Si6C5Sn in P3m1 was studied in r²SCAN+rVV10, where its formation energy equals 0.48 eV/atom.

Within SevenNet-0 (machine-learned potential), Hf6RhPb2 in P-62m is found to have a formation energy of -0.29 eV/atom.

CrZn3Se4 in P-43m (spins alternating (110) planes) was studied in HSE, where its largest spin moment on one atom equals 3.687 μB.

Within HSE, YLuSc2O6 in P-3m1 is found to have a volume of 13.4 Å³/atom.

Within r²SCAN, Sc4RhNi2Ga in R-3m (at the lattice parameters of Sc4RhPd2Ga) is found to have a density of states within about 0.2 eV of the Fermi level of 0.596 states/eV per atom.

Sn3Se2Te in Cmc21 was studied in HSE, where its calculated smallest direct gap equals 0.636 eV.

Ge2C3 in C2/m was studied in mBJ, where its calculated smallest direct gap equals 1.217 eV.

Within GGA-PBEsol, CaAuZn in Pnma is found to have a density of states within about 0.4 eV of the Fermi level of 0.524 states/eV per atom.

N3Cl in Cmc21 (at 4 GPa) was studied in HSE06+D3, where its calculated band gap equals 3.54 eV.

Within HSE06+D3, C8H26In2N4 in P-1 is found to have a calculated band gap of 4.09 eV.

AgTlS2 in R-3m was studied in r²SCAN, where its volume equals 20.7 Å³/atom.

Ba2PbMoO6 in C2/m was studied in LAK, where its calculated smallest direct gap equals 1.838 eV.

Al6TeSe2S3 in P3m1 was studied in r²SCAN+D4, where its electron effective mass equals 0.56 m_e.

Within GGA-PBEsol, WMo5N3 in P3m1 is found to have an elastic constant C33 of 544.8 GPa, an elastic constant C44 of 127.4 GPa, a Poisson's ratio (Hill average) of 0.347, a longitudinal speed of sound in a polycrystal of 6.667 km/s, a transverse speed of sound in a polycrystal of 3.223 km/s and an elastic Debye temperature of 474.1 K.

Within optPBE-vdW, Mo2TiS2Se4 in P-3m1 is found to have a density of states within about 0.2 eV of the Fermi level of 0.415 states/eV per atom.

Cs2LiBiCl6 in Fm-3m was studied in r²SCANh, where its volume equals 29.5 Å³/atom.

Within r²SCAN-L, SnMo2S8 in C2/m is found to have a calculated band gap of 0.00 eV.

Within GGA-PBEsol, ZrRuCoAl in F-43m is found to have a bulk modulus of 195 GPa.

Within WC, titanium dioxide in I41/a (at the lattice parameters of NbO2) is found to have a hole mass (harmonic mean over directions) of 1.957 m_e. In the lab, unstrained TiO2 (anatase, I41/amd) shows a hole mass of 0.8 m_e.

manganese tetraboride in Pnnm (uniaxial strain ε = +0.75% along [100]) was studied in r²SCAN, where its reflectance at 589 nm equals 39.70 %, its refractive index at 589 nm equals 3.831, its extinction coefficient at 589 nm equals 1.440, its refractive index at 193 nm equals 2.096 and its extinction coefficient at 193 nm equals 1.929.

delafossite copper indium oxide ([0001], [11-20] shear strain component = +3.38%) was studied in PBEsol+D3, where its energy relative to the unstrained cell equals 0.505 meV/atom and its shear stress equals 0.360 GPa.

Within LDA, CrSb2Se6 in R3 (remark: doubtful: it includes the strain energy of another functional's geometry) is found to have a formation energy of -0.11 eV/atom.

Co2Al3 in I4/mmm (P = 3 GPa) was studied in BLYP, where its density of states within about 0.2 eV of the Fermi level equals 0.453 states/eV per atom, its spin polarisation near the Fermi level equals -3.23 % and its largest spin moment on one atom equals 0.513 μB.

Th4N2Bi2SO in C222 was studied in HSE, where its calculated smallest direct gap equals 0.621 eV.